Computed values

Task: estimate the r2SCAN+rVV10 result for CdCu2Se3SiTe (space group #8) (species: Se, start: crystal) (remark: the crystal is unstable).
Answer: mean energy to give off all its Se as a solid 0.60 eV per Se atom